Calculated properties

With DFT-HSE06, we obtain for the (010) surface of La3FeAu (C2/m) (3.8 Å film) a work function of 2.27 eV.
With DFT-PBEsol, we obtain for the tetragonal Cu1 Ga2 La1 Mg1(100) surface (I-4m2) (8.5 Å film) a work function of 3.15 eV.
Calculations on the orthorhombic Pb2 S3 Sn1(001) surface (Immm) (6.2 Å film) with DFT-r2SCAN (remark: doubtful) yield a work function of 3.67 eV.
Calculations on a (100) film of PdAu4Ag3 (about 10 Å thick ({110} on the underlying tetragonal axes), with Cd for the outermost Ag) with optPBE-vdW yield a work function of 4.76 eV.
Calculations on the trigonal C1 N2 Nb1 Ta2(11-20) surface (P3m1) (8.9 Å film) with r2SCAN+SOC yield a work function of 4.46 eV.
With DFT-PBEsol, we obtain for the trigonal Ag4 Cu1 In1(11-20) surface (P3m1) (5.9 Å film) a work function of 4.34 eV.
Calculations on the cubic Co1 Ru1 Sc2(110) surface (Fm-3m) (6.6 Å film) with DFT-PBEsol yield a work function of 4.24 eV.
Calculations on a nanosheet of orthorhombic F3 O1 W1 (Cmcm) (1 layer) with vdW-DF2 (remark: doubtful) yield a work function of 5.81 eV.
Calculations on the tetragonal La2 P1 Sb2 Sc2(100) surface (I4/mmm) (9.6 Å film) with r2SCAN+SOC yield a work function of 3.18 eV.
With HLE16, we obtain for the hexagonal Mo3 Rb1 Se3(0001) surface (P63/m) (11.2 Å film) a work function of 5.01 eV.
With DFT-PBEsol, we obtain for the tetragonal Mg3 Ru1(100) surface (I4/mmm) (10.2 Å film) (remark: doubtful: the cell's symmetry or starting geometry may have kept it from a lower structure) a work function of 3.79 eV.
Calculations on the tetragonal As1 Co2 P1 Sr1(100) surface (I4mm) (3.8 Å film) with DFT-PBEsol yield a work function of 4.56 eV.
Calculations on the tetragonal Ni1 Pd5(110) surface (P4/mmm) (3.8 Å film) with DFT-PBEsol yield a work function of 5.23 eV.
With DFT-PBEsol, we obtain for the rhombohedral Rh1 S2 Te1(11-20) surface (R-3m) (8.8 Å film) a work function of 4.88 eV.
Calculations on the (100) surface of Nb3AsP2 (Fdd2) (4.8 Å film) with DFT-r2SCAN yield a work function of 4.52 eV.
Calculations on the rhombohedral Ba1 Ge1 Rh1 Sr1(11-20) surface (R3m) (4.3 Å film) with mBEEF yield a work function of 2.62 eV.
With DFT-HSE06, we obtain for the cubic Au1 Sc1(110) surface (Pm-3m) (19.0 Å film) a work function of 3.72 eV.
With DFT-PBEsol, we obtain for the tetragonal Ni4 Sn6 Y1(001) surface (I-42m) (4.6 Å film) a work function of 4.36 eV.
With DFT (LDA), we obtain for the (100) surface of NiSi (Pmmn) (4.4 Å film) (remark: doubtful) a work function of 4.71 eV. In experiments on NiSi (Pnma), the work function is 4.82 eV.
Calculations on the triclinic Au3 Ge1 Sb1(010) surface (P-1) (12.4 Å film) with DFT-r2SCAN yield a work function of 4.70 eV.
Calculations on the rhombohedral Al2 Ba1 Zn1(11-20) surface (R-3m) (8.6 Å film) with AM05 yield a work function of 2.75 eV.
With r2SCAN+D4, we obtain for the orthorhombic Ag2 As1 Se3(010) surface (Imm2) (6.0 Å film) (remark: doubtful) a work function of 5.39 eV.
With SCAN+rVV10, we obtain for the hexagonal Ga1 Mg1 Sc1(10-10) surface (P63/mmc) (8.2 Å film) a work function of 3.91 eV.
With r2SCAN+SOC, we obtain for the tetragonal Cu4 Mg5 Pd1(110) surface (P4/mmm) (8.8 Å film) a work function of 3.87 eV.
With DFT-HSE06, we obtain for the tetragonal Al3 Ru2 Zn1(101) surface (P4/mmm) (5.8 Å film) a work function of 3.92 eV.
Calculations on the hexagonal Bi1 Cs1 Sn1(10-10) surface (P63mc) (15.8 Å film) with PBEsol+D3(BJ) yield a work function of 2.92 eV.
With DFT-r2SCAN, we obtain for a (001) thin film of B1 Mo1 Ta1 (about 8 Å thick (on the ordered crystal's own axes), with Re for the outermost Mo) a work function of 3.99 eV.
Calculations on the monoclinic In2 Mg1(001) surface (C2/c) (13.7 Å film) with r2SCAN+D3(BJ) yield a work function of 3.96 eV.
With DFT-PBEsol, we obtain for a (001) film of FeRh2Al8 (about 11 Å thick (on the ordered crystal's own axes), with In for the outermost Al) a work function of 4.37 eV.
Calculations on the tetragonal Rh2 Sn2 Sr1(100) surface (I4/mmm) (8.8 Å film) with DFT-PBEsol yield a work function of 3.89 eV.
With PBEsol+SOC, we obtain for the monoclinic Al1 Co1 Cu1(100) surface (P21/m) (15.4 Å film) a work function of 4.42 eV.
Calculations on a (010) film of Sr3Al2Ge2 (about 7 Å thick, with Sn for the outermost Al) with SOGGA yield a work function of 3.29 eV.